Calculated properties

[AM05] Ba2BiTaO6 (Pmm2) (remark: doubtful): hole mass (harmonic mean over directions) = 1.092 m_e
[DFT (LDA)] tetragonal Ge2 Pb1 Si1 (P-4m2, #115), under uniaxial strain of -1.2% in the [100] direction: energy relative to the unstrained cell = 1.176 meV/atom, uniaxial stress, positive in tension = -1.252 GPa
[rev-vdW-DF2] hexagonal Bi1 Cl2 P2 Ta1 (P-6m2, #187): density of states within about 0.2 eV of the Fermi level = 0.585 states/eV per atom
[revPBE] cubic intermetallic In2AuBi (F-43m, #216): calculated band gap = 0.0 eV
[DFT-PBE] hexagonal As1 Ca4 Na1 O3 (P-6m2, #187): calculated smallest direct gap = 1.034 eV
[GFN1-xTB (tight binding)] rhombohedral Co4 Ge1 Si3 (R3, #146), external pressure of 5 GPa: volume = 11 Å³/atom
[HSE06@PBE] monoclinic Cd6 S1 Te6 Zn1 (Cm, #8), (100) biaxial strain, ε = -0.5%: calculated band gap = 1.4 eV
[DFT-PBE] rhombohedral PbNi3SnS2 (lead nickel tin sulfide) (R-3m, #166), (0001) biaxial strain, ε = +1.2%: strain normal to the (0001) plane = -1.271 %
[PET-OMAD-S (machine-learned potential)] orthorhombic In2Ga2AlN5 (indium gallium aluminum nitride) (C222, #21): shear modulus (Hill average) = 74.55 GPa, Young's modulus (Hill average) = 193.7 GPa, highest zone-centre vibration of the computed cell = 699.5 cm⁻¹, energy relative to the Imm2 order = -0.957 meV/atom, Poisson's ratio (Hill average) = 0.299, Vickers hardness (empirical estimate) = 11.26 GPa
[PBE0@PBE] Ge1 Se4 Sn1, two-dimensional structure: calculated smallest direct gap = 1.578 eV
[CHGNet 0.3.0 (machine-learned potential)] NaPt2 (Fd-3m), on the lattice of CaPt2 (remark: without LO-TO splitting): top optical phonon = 161 cm-1
[DFT-PBEsol] orthorhombic intermetallic MnFeNi6 (Cmmm, #65): net moment = 1.2 μB/atom